Simulation summary

A-site-ordered perovskite YCu₃Mn₄O₁₂ in No. 204 by r2SCAN+U -> free-carrier plasma frequency 2.01 eV, r.m.s. Fermi speed 2.96 ×10⁵ m/s, product of resistivity and mean free path 39.1 ×10⁻¹⁶ Ω m², charge-current spin polarization Pj 100 %
Sr2IrSi in Amm2 by r²SCAN -> free-carrier plasma frequency 3.62 eV, r.m.s. Fermi speed 5.68 ×10⁵ m/s, product of resistivity and mean free path 23.1 ×10⁻¹⁶ Ω m², ωp,min 1.72 eV, largest principal plasma frequency 5.76 eV, resistivity scaling figure of merit ρλ for the best axis 9.90 ×10⁻¹⁶ Ω m²
triclinic GaSeS in No. 1 by r2SCAN+rVV10 shifted to the HSE06 gap -> long-wavelength index of refraction 2.61, clamped-ion dielectric permittivity ε(∞) 6.80, index of refraction at 589 nm 2.85, zero-frequency electronic birefringence Δn(0) 0.538, birefringence (λ = 589 nm) 0.704, direct optical absorption onset E_onset at 1 μm⁻¹ 1.95 eV
monoclinic HfPt₃Al in No. 12 by r²SCAN -> average QTAIM atomic volume of Hf 11.5 Å3, average QTAIM atomic volume of Pt 21.4 Å3, average QTAIM atomic volume of Al 6.3 Å3
La2Pd4Ge3Bi in P-4m2 by r²SCAN -> nearest-neighbour Pd–Ge distance 2.46 Å, nearest-neighbour Pd–Bi distance 2.73 Å, nearest-neighbour La–Pd distance 3.33 Å
tetragonal Rh₅IrPt₄ in No. 123 by r²SCAN -> free-carrier plasma frequency 6.87 eV, r.m.s. Fermi speed 4.41 ×10⁵ m/s, product of resistivity and mean free path 5.11 ×10⁻¹⁶ Ω m², ωp,min 5.72 eV, largest principal plasma frequency 7.37 eV, resistivity scaling figure of merit ρλ for the best axis 4.35 ×10⁻¹⁶ Ω m²
trigonal NiMnSe₂ in No. 164 by r²SCAN -> EFG Vzz (Ni) 0.78 ×10²¹ V/m², EFG asymmetry parameter η at the Ni site 0.00, size of the Ni NMR quadrupolar coupling CQ 3.06 MHz, highest pure quadrupole resonance frequency of nickel 1.53 MHz, EFG Vzz (Mn) -1.09 ×10²¹ V/m², EFG asymmetry parameter η at the Mn site 0.00
monoclinic LaNiAl₁₁ in No. 12 by r²SCAN -> E_f -0.23 eV per atom
orthorhombic La₂Rh₃ in No. 43 by r²SCAN -> free-carrier plasma frequency 2.09 eV, r.m.s. Fermi speed 1.88 ×10⁵ m/s, product of resistivity and mean free path 22.6 ×10⁻¹⁶ Ω m², ωp,min 1.62 eV, largest principal plasma frequency 2.38 eV, resistivity scaling figure of merit ρλ for the best axis 16.7 ×10⁻¹⁶ Ω m²
trigonal Ti₃VC₂Sb₂ in No. 156 by r²SCAN -> DOS at EF 0.43 per eV per atom
monoclinic YNi₉Si₃ in No. 12 by r²SCAN -> EFG Vzz (Y) -1.86 ×10²¹ V/m², EFG asymmetry parameter η at the Y site 0.32
orthorhombic Sc₄InBiO in No. 63 by r²SCAN -> density of states at the Fermi level with spin-orbit coupling 0.46 per eV per atom
triclinic chromium orthophosphate in No. 2 by r2SCAN+U -> nearest-neighbour P–O distance 1.49 Å, nearest-neighbour Cr–O distance 1.89 Å
NASICON-type CaHf₄(PO₄)₆ by r²SCAN -> conduction-band effective mass parallel to the ab plane 13 m_0, effective mass of electrons along the crystallographic c axis 6.6 m_0
orthorhombic Y₂RhSn₄ in No. 38 by r²SCAN -> DOS at EF 0.47 per eV per atom
monoclinic KLiSnF₄ in No. 11 by r2SCAN shifted to the HSE06 gap -> long-wavelength index of refraction 1.60, clamped-ion dielectric permittivity ε(∞) 2.55, index of refraction at 589 nm 1.64, zero-frequency electronic birefringence Δn(0) 0.103, birefringence (λ = 589 nm) 0.149, Vd 18